DFT results

## Zr₅C₂N₃ (P6̄m2, #187), lattice fixed to that of Nb₅C₂N₃
OFR2 results
electronic DOS in a window of about ±0.2 eV centered on the Fermi energy: 0.458 states/eV per atom

## SbTe₅ (P2/m, #10), under biaxial strain of +1% in the (001) plane
DFT-PBEsol results
electronic DOS in a window of about ±0.2 eV centered on the Fermi energy: 0.513 states/eV per atom
strain energy: 0.659 meV/atom
mean in-plane stress (negative in compression): 0.321 GPa

## CuZrGe (I4/mmm)
PBEsol+SOC results
electronic DOS in a window of about ±0.2 eV centered on the Fermi energy: 0.312 states/eV per atom

## Fe4Ir (I4/m), +1% uniaxial strain along [110]
DFT-r2SCAN results
electronic DOS in a window of about ±0.2 eV centered on the Fermi energy: 0.488 states/eV per atom
degree of spin polarisation around EF: -17.17 %
maximum atom-resolved spin moment: 2.947 Bohr magnetons
strain energy: 0.663 meV/atom
tension-positive uniaxial stress: 1.677 GPa

## Sn₂GeSi₂ (R3̄m, #166), under biaxial strain of -1.6% in the (0001) plane
DFT-r2SCAN results
electronic DOS in a window of about ±0.2 eV centered on the Fermi energy: 0.121 states/eV per atom
strain energy: 5.724 meV/atom
mean in-plane stress (negative in compression): -2.182 GPa

## Ti₄C₃O (Cmmm, #65)
DFT-HSE06 results
electronic DOS in a window of about ±0.2 eV centered on the Fermi energy: 0.230 states/eV per atom

## Y₄Se₃S (Pm3̄m, #221)
revTPSS results
remark: doubtful: the k-mesh, or the interpolation on it, may be too coarse
electronic DOS in a window of about ±0.2 eV centered on the Fermi energy: 0.451 states/eV per atom

## ZrRh₂Pd (P4/mmm, #123)
DFT-HSE06 results
electronic DOS in a window of about ±0.2 eV centered on the Fermi energy: 0.670 states/eV per atom
avg. Fermi velocity vF: 4.933 10⁵ m/s
Voigt–Reuss–Hill shear modulus: 109.3 GPa
Young's modulus E in the Hill approximation: 281.2 GPa
elastic tensor component C11: 328.6 GPa
elastic tensor component C12: 161.2 GPa

## PdPt₅Fe₂ (I4/mmm, #139)
BLYP results
remark: not the ground state
electronic DOS in a window of about ±0.2 eV centered on the Fermi energy: 1.198 states/eV per atom
degree of spin polarisation around EF: -41.70 %
maximum atom-resolved spin moment: 3.150 Bohr magnetons

## YAg₂Zn₂ (I4/mmm, #139), under biaxial strain of +2.4% in the (110) plane
DFT-HSE06 results
electronic DOS in a window of about ±0.2 eV centered on the Fermi energy: 0.456 states/eV per atom
strain energy: 9.646 meV/atom
mean in-plane stress (negative in compression): 3.020 GPa

## TaNbV4 (F-43m), on the lattice of ZrNbV4
DFT-r2SCAN results
electronic DOS in a window of about ±0.2 eV centered on the Fermi energy: 1.715 states/eV per atom

## RbMoSeO₆ (P312, #149), under uniaxial strain of +2% in the [112̄0] direction
DFT-PBEsol results
electronic DOS in a window of about ±0.2 eV centered on the Fermi energy: 0.194 states/eV per atom
strain energy: 1.888 meV/atom
tension-positive uniaxial stress: 2.178 GPa